{"formula": "LaHfSb", "sg": "I4/mmm", "xc": "r²SCAN+rVV10", "total magnetic moment per atom [μB per atom]": 0.0}
{"formula": "FrEuBr3", "sg": "Cmcm", "xc": "r²SCAN+rVV10", "total magnetic moment per atom [μB per atom]": 1.4}